Calculated properties

r2SCAN+rVV10 gives an unsupported r-HfO₂(111) film (R3, 5 cation layers) (indexed on a 5.1 × 5.1 × 5.1 Å cell, in-plane lattice relaxed, with areas as cut, bare, faces named by its polarization as cut) (remark: this method missed its lab check; the film left that phase as it relaxed, and what it became depends on the search) an interlayer relaxation between cation layers 1 and 2 relative to the bulk (numbered from the positive polar surface) of -1.1 %, an interlayer relaxation between cation layers 2 and 3 relative to the bulk (numbered from the positive polar surface) of -0.7 %, an interlayer relaxation between cation layers 3 and 4 relative to the bulk (numbered from the positive polar surface) of -0.7 % and an interlayer relaxation between cation layers 4 and 5 relative to the bulk (numbered from the positive polar surface) of -1.1 %.
r2SCAN+rVV10 gives an isolated slab with 8 metal-atom layers built from bulk ferroelectric Pca21 Hf₀.₅Zr₀.₅O₂ in the (011) orientation (polar axis along c, alternating Hf and Zr planes, 4 H₂O adsorbed per 37 Å² surface cell on each side) (remark: not checked against measurements) an interlayer relaxation between cation layers 1 and 2 relative to the bulk (numbered from the positive polar surface) of -8.3 %, an interlayer relaxation between cation layers 2 and 3 relative to the bulk (numbered from the positive polar surface) of 3.6 %, an interlayer relaxation between cation layers 3 and 4 relative to the bulk (numbered from the positive polar surface) of 0.1 %, an interlayer relaxation between cation layers 4 and 5 relative to the bulk (numbered from the positive polar surface) of 1.9 %, an interlayer relaxation between cation layers 5 and 6 relative to the bulk (numbered from the positive polar surface) of -0.2 % and an interlayer relaxation between cation layers 6 and 7 relative to the bulk (numbered from the positive polar surface) of -0.5 %.